Calculated properties

Compound, System, Functional, Remark, Result
hydrogen-passivated Si(100)-2×1 surface with a single H on every dimer atom, "Si atom (in SiH2; bonded to 2 H, and to 2 Si of the surface) of reacted SiH2 (inserted into a surface Si-Si bond), at a coverage of 0.85/nm²", HSE06 ΔSCF on r2SCAN+rVV10 geometries, not checked against measurements; other products may be lower, core-level Si 2p3/2 binding-energy shift (relative to Si bonded to 2 H in gaseous SiH2) -3.83 eV
bare Cu(111) slab, "Si atom (bonded to 2 N and 2 C) of intact adsorbed SiMe2(NMe2)2, at a coverage of 1.14/nm²", r2SCAN ΔSCF on r2SCAN+rVV10 geometries, not checked against measurements; the hole is probably overscreened in this small cell, "core-level Si 2p3/2 binding-energy shift (relative to Si bonded to 2 N and 2 C in gaseous SiMe2(NMe2)2, after adding the adsorbate-free surface's work function) 0.74 eV; final-state (screening) part of the Si 2p3/2 shift (relative to Si bonded to 2 N and 2 C in gaseous SiMe2(NMe2)2, after adding the adsorbate-free surface's work function) -1.70 eV"